Simulation summary

formula, theory, remark, ΔE_r (each adsorbed species calculated separately) [eV]
the reaction RhCl(CO)* → Rh(CO)* + Cl* on Rh(211), optB88-vdW//rev-vdW-DF2, this method puts whole depositions too far uphill, -0.15
dissociation of MoI2* into MoI* and I* on Si-terminated hexagonal MoSi2(10-11), rev-vdW-DF2, this method puts whole depositions too far uphill; the surface itself rearranges, -0.25
surface reaction RhI* → Rh* + I* on the Si-terminated MnP-type RhSi(011) surface (axes b < a < c), r2SCAN+rVV10//rev-vdW-DF2, this method puts whole depositions too far uphill, 0.68
MoCl4(a) + SiH3(a) → MoCl3(a) + SiH3Cl(a) on a Mo(111) surface, r2SCAN+rVV10//rev-vdW-DF2, this method puts whole depositions too far uphill, 0.08